- AlN(10-10) fully covered with Al–NH2 and N–H groups (one adsorbate per top-layer Al or N), band of the symmetric C-H stretch of CH3 bonded to N (one mode per cell) at the reacting site after the step N-H* + Hf(NEtMe)4 → N-Hf(NEtMe)3* + HNEtMe, 0.9 nm² per periodic cell: PBEsol (remark: not checked against measurements; the product may have lower forms; rough, from few k-points) absolute IR intensity A per cell (E ∥ surface, both directions summed) 41 km/mol
- otherwise Cl-covered Si(001)-2×1, band of the Si-Se stretch of SeH bonded to Si (mixed with the motion of the slab's own bonds; one mode per cell) at the reacting site after the step H2Se(g) → SeH* + H* (at the two atoms of one dimer (bare Si and bare Si)), 2.4 nm² cell: PBEsol (remark: not checked against measurements; the product may have lower forms; rough, from few k-points) absolute IR intensity A per cell (E ∥ surface, both directions summed) 30 km/mol
- hydroxylated m-HfO2(-111) (2.3 terminal OH and 2.3 μ-OH per nm²), band of the symmetric C-H stretch of CH2 bonded to C and S (one mode per cell) at the reacting site after the step OH* + EtSH → SEt* + H2O, 1.3 nm² per periodic cell: r2SCAN+rVV10 (remark: not checked against measurements; the product may have lower forms) surface-normal component of the infrared intensity per cell 4.0 km/mol
- α-cristobalite SiO2(101) with 4.9 single silanols per nm², band of the bend of OH bonded to Si (mixed with the motion of the slab's own bonds; the lower in wavenumber of 2 such; one mode per cell) at the reacting site before the step O-SiH2I* + H2O → O-SiH2(OH)* + HI (earlier: SiH2I2 binds at O-H and loses I as HI), 1.6 nm² cell: rev-vdW-DF2 (remark: not checked against measurements; less sure, as it couples to atoms that were held) surface-normal component of the infrared intensity per cell 3.0 km/mol
- β-Si3N4(0001) functionalized with NH2 at 6.0/nm² and NH at 6.0/nm², band of the symmetric C-H stretch of CH3 bonded to Si (2 modes per cell) at the reacting site after the step N-H* + SiMe2(NMe2)2 → N-SiMe2(NMe2)* + HNMe2, 1.5 nm² per periodic cell: r2SCAN+rVV10 (remark: not checked against measurements; the product may have lower forms) surface-normal component of the infrared intensity per cell 5.0 km/mol
- OH/H-terminated Ge(100)-(2×1) (one of each per dimer, all OH on the same side of the dimer row), band of the twist of CH2 bonded to C and N (mixed with the rock of CH3 bonded to C; the lower in wavenumber of 2 such; 2 modes per cell) at the reacting site after the step O-H* + Hf(NEtMe)4 → O-Hf(NEtMe)3* + HNEtMe, 1.3 nm² per periodic cell: PBEsol (remark: not checked against measurements; the product may have lower forms) surface-normal component of the infrared intensity per cell 2.6 km/mol